Crystal  Space group  Theory  Formation energy [eV per atom]  observed
LiMgN  Pnma  r²SCAN  -0.78  -
cubic CsSnBr3  -  r²SCAN+rVV10  -1.35  -
La2Te4O11  C2/c  r²SCAN  -1.98  formation enthalpy -3116.5 kJ/mol, or -1.9 eV/atom (298.15 K, solution calorimetry)
Mn4P6N12S  I-43m  r²SCAN  -0.74  -